Calculated properties

tetragonal AgAl₃P₂Te₂ [P4̄m2]; DSH; calculated E_g: 1.50 eV
monoclinic Cs₄AuCuAs₂ [C2/m]; AK13; calculated E_g: 1.80 eV
orthorhombic NbVW [Imma]; r²SCAN+SOC; calculated E_g: 0.00 eV
orthorhombic Sc₂Al₃AgSe₈ [Imm2]; B1WC; calculated E_g: 1.24 eV
triclinic Y₂In₂Se₃S₃ [P1]; HSE06; calculated E_g: 1.99 eV
trigonal Mg₂CdP₂ [P3m1], with the lattice vectors of Mg₂ZnP₂; HSE06; calculated E_g: 1.57 eV
hexagonal ordered KSe₀.₅S₀.₅ [P6₃mc], +4.5% biaxial (0001) strain at constant perpendicular cell length; HSE06; calculated E_g: 2.18 eV
monoclinic Sr₂Sc₂O₅ [C2/m]; HSE06; calculated E_g: 5.23 eV
tetragonal ordered Mg₀.₅Cd₀.₅Te [P4̄m2], +3% biaxial (001) strain at constant perpendicular cell length; PBEsol0; calculated E_g: 2.54 eV
trigonal Hg₄SnGe₃S₄ [P3m1]; HSE12s; calculated E_g: 0.00 eV
orthorhombic NbWB₂ [Amm2]; HSE06; calculated E_g: 0.00 eV
trigonal Sn₆STe₅ [P3̄m1], P = 2 GPa; LC-ωPBE; calculated E_g: 3.32 eV
K2HfCl2I4 [C2/m], +2.4% uniaxial strain along [001]; RS-DDH; calculated E_g: 4.09 eV
tetragonal Mn₂GeS₄ [I4̄2m]; GW (G₀W₀@r²SCAN); calculated E_g: 2.70 eV
hexagonal In₂TeSeH₂ [P6̄m2]; HSE06; calculated E_g: 0.00 eV
Be2TeO [Cm]; DD-PBE0; calculated E_g: 3.17 eV
hexagonal SrAuSb [P6₃/mmc]; r2SCAN; calculated E_g: 0.00 eV
monoclinic InAlGa₂As₂Sb₂ [Pm]; r2SCAN; calculated E_g: 0.33 eV
trigonal Zr₃S₄Te₂ [P3̄m1], P = 6 GPa; LDA; calculated E_g: 0.00 eV
monoclinic ScAlPAs [Cm]; HSE06; calculated E_g: 1.99 eV
tetragonal MgBeSe₂ [I4̄2d]; HSE06; calculated E_g: 3.65 eV
Cs2SeI4 [I4/mmm], -1.2% biaxial strain in the (001) plane; HSE06; calculated E_g: 2.55 eV
orthorhombic Hf₂NbRh₆Zn₃ [Immm]; HSEsol; calculated E_g: 0.00 eV
TiMoCN [I-4m2]; HSE03; calculated E_g: 0.00 eV